Calculated properties

r2SCAN+rVV10 run on initially adsorbate-free β-Ga2O3(010) surface in a rearranged configuration, at an adsorbed HF loading of 2.9/nm², 1.37 nm² surface cell (remark: a rebuilt layer, which a real surface needn't reach; from a provisional projection) finished: mean F-Ga ICOHP (added F bonded to 1 Ga) = -6.53 eV, mean F-Ga bond order ICOBI (added F bonded to 1 Ga) = 0.59
r2SCAN+rVV10 run on OH/H2O-terminated GaN(0001) (3:1, one ligand on every top Ga) after HF adsorption at 3.8 nm⁻², 1.05 nm² surface cell (remark: a rebuilt layer, which a real surface needn't reach; from a provisional projection; the polar slab has an unscreened field; the starting surface has a lower form) finished: mean F-Ga ICOHP (added F bonded to 1 Ga) = -6.16 eV, mean F-Ga bond order ICOBI (added F bonded to 1 Ga) = 0.55